Compound, Symmetry, System, Method, Remark, Result
tetragonal Ir3Pt, "I4/mmm, No. 139", "Ni_{Pt}, sublattice concentration 1/8", HSE06, -, energy of substitution 0.09 eV
trigonal CoAl6Si2, "P31m, No. 157", "neutral Al_{Si}, 27-site supercell, all Δμ = 0 relative to the elemental phases", PET-MAD-S 1.6 (machine-learned potential), -, ΔE_f 0.35 eV
Hf4ZrS10, P-3m1, "V substituting for Hf (site 1 of 2), 1 in 12", r2SCAN+D3(BJ), -, cell spin magnetic moment 1 Bohr magnetons; largest local spin magnetic moment μ_spin 1.197 Bohr magnetons
hexagonal Sc10In3Te3, "P-62m, No. 189", "neutral Vac_{Sc} (next to 3 In, 2 Sc and 3 Te), 32-site supercell, all Δμ = 0 relative to the elemental phases", r2SCAN+rVV10, -, ΔE_f 1.37 eV
Sr3ZrFe2O9, P-3m1, "Mn substituting for Fe, 1 in 6", PBEsol, -, density of electronic states g(E) within roughly 0.4 eV on either side of the Fermi level 0.295 states/eV per atom; degree of spin polarisation around E_F -45.73 %; cell spin magnetic moment 14.18 Bohr magnetons; largest local spin magnetic moment μ_spin 2.366 Bohr magnetons
trigonal Li2NiO2, "P-3m1, No. 164", "(0001)-oriented surface, film thickness 4.9 Å", HSE06, -, γ_surf 0.43 J/m2
trigonal SrRu2O6, "P-31m, No. 162", -, PBEsol+DMFT, -, maximum PM-phase persistent d-shell moment 0.802 Bohr magnetons; maximum short-time (τ = 0) d-shell moment 1.860 Bohr magnetons
InGa3P2As2, P3m1, "neutral P-on-As antisite (next to 4 Ga), 32-atom cell, from the pure elements", MS-B86bl, doubtful: it includes the strain energy of another functional's geometry, ΔE_f -0.09 eV
tetragonal Ta5Mo4Ni, "P4/mmm, No. 123", "(110)-oriented surface, film thickness 4.5 Å", EAM (force field), -, γ_surf 2.11 J/m2
cubic Mn2IrAl, "F-43m, No. 216", -, PBEsol, doubtful, total magnetic moment per atom 0.50 Bohr magnetons per atom
hexagonal Zr3Ti2Pt3, "P63/mcm, No. 193", -, r2SCAN, -, unit-cell parameter a 8.117 Å; cell length c 5.155 Å
orthorhombic NaLi2BiO4, "Fmmm, No. 69", -, PBEsol, doubtful: it relaxed to a cell whose proportions differ from the given one's by over 8%, onset energy of strong light absorption (abs. coeff. 10/μm) 1.767 eV; reflectance R at λ = 589 nm 21.02 %; real refractive index (589 nm) 2.538; optical constant k at λ = 589 nm 0.580; real refractive index (193 nm) 1.729; optical constant k at λ = 193 nm 1.212